Computed values

The (11-20) facet of titanium cobalt sulfide Ti<sub>3</sub>CoS<sub>6</sub> in R-3 (slab thickness = 8.6 Å) was studied in r²SCAN (remark: doubtful), where its density of states within about 0.2 eV of the Fermi level equals 0.336 states/eV per atom, its spin polarisation near the Fermi level equals -56.41 % and its largest spin moment on one atom equals 1.809 μB. Within r²SCAN, a neutral Ti-site vacancy (VTi) (next to 3 C and 3 N) in Hf<sub>2</sub>Ti<sub>2</sub>CN<sub>3</sub> in R3m (32-atom simulation cell) is found to have a density of states within about 0.4 eV of the Fermi level of 0.285 states/eV per atom. Within PBEsol+D3(BJ), the cesium rubidium silver phosphide CsRb<sub>2</sub>Ag<sub>3</sub>P<sub>2</sub> in R-3m is found to have a calculated band gap of 1.4 eV. intermetallic CoSnPb in P4/mbm was studied in vdW-DF-cx, where its calculated band gap equals 0.0 eV. Within r2SCAN+rVV10, V substituting for Pt in PtSSe in R-3m (1 in 8) (remark: doubtful: the moment doesn't fit the electron count, so bands are partly filled on this k-mesh) is found to have a net spin moment of the cell of 1.504 μB and a largest spin moment on one atom of 1.572 μB. A neutral vacancy on the Te sublattice (V_Te) in Pd₂AuTe₆ (palladium gold telluride) in P3̄1m (supercell of 27 atoms) was studied in r²SCAN (remark: doubtful: the cells may differ in a second way, such as a distortion that only some of them made, so their differences needn't come from the stated change), where its density of states within about 0.4 eV of the Fermi level equals 0.431 states/eV per atom. Within r2SCAN+D3(BJ)-ATM, a neutral Ca self-interstitial (Ca<sub>i</sub>) in intermetallic CaSc<sub>2</sub>In<sub>9</sub> in P4/mmm (24-atom supercell, elemental reference states) is found to have a formation energy of 2.2 eV. A neutral Pd-site vacancy (VPd) (site 1 of 5) in intermetallic CrPd<sub>14</sub>Ag in P4/mmm (32-atom supercell, elemental reference states) was studied in r²SCAN (remark: doubtful: it includes the strain energy of another functional's geometry), where its formation energy equals 1.0 eV. The (100) facet of scandium titanium nitride ScTiN in Pnma (slab thickness = 5.3 Å) was studied in MS-PBEl (remark: doubtful: the cells may differ in a second way, such as a distortion that only some of them made, so their differences needn't come from the stated change), where its work function equals 3.1 eV. The (001) facet of yttrium silver selenide YAgSe<sub>2</sub> in P-42<sub>1</sub>m (slab thickness = 12.8 Å) was studied in GGA-PBEsol, where its electron affinity equals 3.8 eV. The (001) surface of Hf2Zr2Nb3N7 in C2/m (14.0 Å film) was studied in optB88-vdW (remark: doubtful: it includes the strain energy of another functional's geometry), where its surface energy equals 2.3 J/m2. Within PBEsol+DMFT, Ti incorporated on the Zr sublattice (TiZr) (11-fold site) in intermetallic Hf<sub>2</sub>Zr<sub>7</sub> in P-62m (1-in-21 replacement) is found to have a largest lasting moment of a d shell in the paramagnet of 0.188 μB and a largest instantaneous moment of a d shell of 1.657 μB. Within r²SCAN, Zr substituting for Sc in Mg2Sc3Pd3 in P63/mcm (1 in 12) is found to have a lattice constant a of 7.944 Å, a lattice constant c of 5.497 Å, a mean distance from the doped site to its 15 nearest neighbours of 3.197 Å and a change in volume per atom of -0.136 %. The (001) surface of HfPtGe in Pnma (7.6 Å film) was studied in mBEEF (remark: doubtful: it includes the strain energy of another functional's geometry), where its surface energy equals 1.9 J/m2. the lutetium bismuth oxide LuBiO<sub>3</sub> in Pnma was studied in SevenNet-0+D3(BJ) (machine-learned potential), where its volume equals 14 Å³/atom. A neutral Te self-interstitial (Te<sub>i</sub>) in cadmium zinc telluride CdZn<sub>4</sub>Te<sub>5</sub> in Cm (30-atom simulation cell) was studied in evGW0@r2SCAN, where its calculated widest gap near the Fermi level equals 1.898 eV and its calculated gap between filled and empty levels equals 1.898 eV.